| Crystal | Space group | Theory | Result | lab value |
|---|---|---|---|---|
| calcium gallium arsenide Ca₅Ga₆As₂ | R-3m, #166 | r2SCAN | calculated band gap 0.0 eV | - |
| InOI | Pmmn, #59 | a fit to the RPA's screening (on r2SCAN's bands) | inverse range of the screening 1.24 Å⁻¹ | - |
| cesium gold oxide Cs₃AuO | P6₃/mmc, #194 | r2SCAN | calculated band gap 1.7 eV | - |
| indium telluride InTe | C2/m, #12 | r2SCAN+rVV10 | hole mass in the heaviest direction 20.13 mₑ; holes' distance to the next band at their edge 0.10 eV; electrons' least distance to the next band, among the states near their edge 0.49 eV; holes' least distance to the next band, among the states near their edge 0.05 eV; mean hole mass within the layers 0.90 mₑ | InTe (tetragonal, I4/mcm): hole mass 0.26 m_e |